At the r²SCAN+rVV10 level, Sn2Te5 (P1) shows an atomic volume of 33.6 Å³ per atom.

According to band alignment in G0W0 (on r²SCAN's bands), the (0001) facet of HgAs$_2$ (P-3m1) has an ionization energy (G0W0) of 5.46 eV and an EA (G0W0, most stable surface) of 4.48 eV.

According to DFT-PBEsol, LaRu$_3$B$_2$ (P6/mmm) has a ρ$_{calc}$ of 9.65 g/cm³, an E$_{hull}$ (compound itself excluded from the hull) of 2 meV per atom and a density of states at the Fermi energy of 0.62 per eV per atom.

According to DFT-r2SCAN, Nb$_2$Cr$_2$C$_3$ (Cmcm) has a magnetic moment per atom of 0.00 Bohr magnetons per atom.

At the DFT-r2SCAN level, interstitial Be in Ti$_3$SiN (Cmcm) shows a binding energy (BE) of one additional Be atom of -3.07 eV, a volume change on inserting one Be atom of 9.2 Å^3 and a change in total magnetic moment of the cell on adding one Be atom of 0.00 μB.

According to DFT-r2SCAN, SrAu$_2$Ga$_2$ (P4/nmm) has an incompressibility of 77 GPa.

At the DFT-r2SCAN level, Ta$_2$Rh$_5$Ge (Pbam) shows a transport spin polarization (negative if minority spins dominate) of 0.00 %, a smallest principal value of the plasma frequency tensor of 2.44 eV, a maximum plasma frequency over all directions of 2.69 eV, a ρλ product of 19.1 10⁻¹⁶ Ω m², a (ρλ)_min (best transport axis) of 18.8 10⁻¹⁶ Ω m² and a highest ρλ among the transport axes of 19.6 10⁻¹⁶ Ω m².

At the DFT-r2SCAN level, Mg$_6$AgIn$_3$ (P2$_1$/m) shows a shear modulus G of 19 GPa and an E of 49 GPa.

According to DFT-r2SCAN, Cs$_{16}$TeF$_{15}$ (Fm-3m) has an atomic volume of 26.5 Å³ per atom.

According to DFT-r2SCAN, the (100) facet of LaSc$_7$In$_8$Se$_{16}$ (C2/m) has a surface energy of 0.35 J m⁻².

At the the study of adsorption in the RPA (on RPBE's orbitals and structures) level, the (0001) facet of Nb$_4$ZnGaC$_2$ (P-6m2) shows a RPA energy of atop CO relative to its most stable non-atop site of 0.74 eV.

According to r²SCAN+rVV10, the (101) facet of C$_6$O$_3$N$_6$ (P2$_1$) has a surface energy of 0.20 J m⁻².

At the r²SCAN+rVV10 level, a neutral Te monovacancy in Na$_2$WTe$_4$O$_{12}$ (C2/c) shows a change in total supercell magnetisation on introducing a vacancy of 0.00 μB.

According to r²SCAN+rVV10, the (10-14) facet of ilmenite CdTiO$_3$ has a surface energy of 1.12 J m⁻².

According to DFT-r2SCAN, the (110) facet of Zr$_2$Sb (I4/mmm) has a work function φ of 3.68 eV.

According to DFT-r2SCAN, KLiGd2Mo4O16 (C2/c) (remark: the magnetic order is undecided) has a max. atomic moment of 6.87 μB, a μ$_{0M}$ of 0.00 T and a ferromagnetic stabilization energy relative to the lowest competing magnetic order of 0.0 meV per magnetic atom.

At the r²SCAN+rVV10 level, Zr$_4$BN$_3$ (I4/mmm) shows a magnetic moment per atom of 0.00 Bohr magnetons per atom.

At the r²SCAN+rVV10 level, ZrPtCu$_4$ (F-43m) shows an incompressibility of 192 GPa.

At the the study of a defect in HSE06 (in r²SCAN+rVV10's lattice) level, Ru on W's site in WO2F2 (Pmc21) shows a HSE06 donor ionization energy of 2.94 eV, a HSE06 acceptor ionisation energy of the defect, measured from the top of the valence band of 1.87 eV and a deepest defect transition level measured from the nearer of the VBM and CBM (HSE06) of 1.87 eV.

At the DFT-HSE06 level, HfZr$_2$N$_4$ (Pnma) shows a calculated min. direct gap of 0.84 eV.

According to DFT-r2SCAN, the (100) surface of CuTl2As (Cmcm) (slab: large) has an energy of oxygen adsorption with the regularized-restored SCAN (r²SCAN) functional of 0.907 eV, an adsorption energy of OOH calculated with the r²SCAN functional of 4.02 eV and a difference in adsorption energy (O minus OOH) at the r2SCAN level of -3.11 eV.

At the DFT-r2SCAN level, ZnBeSi2N4 (I-4) shows a m*$_{DOS}$,e of 0.47 m_e, a hole density-of-states effective mass of 5.10 m_e, a minimum energy separation to the next conduction band for states near the CBM of 0.84 eV, an effective electron mass m$_n$* in the direction of lowest mass of 0.38 m_e, an electron effective mass in the heaviest direction of 0.73 m_e and an energy of the lowest opposite-spin conduction state above the conduction band minimum of 0.00 eV.

At the DFT-r2SCAN level, FeCoSi$_2$ (P2$_1$) shows a ΔE for the lowest-energy site swap of two unlike atoms of 0.06 eV.

At the DFT-r2SCAN level, the (211) facet of Cd$_4$ZnS$_5$ (I-4) (remark: may be polar) shows a surface energy of 0.67 J m⁻².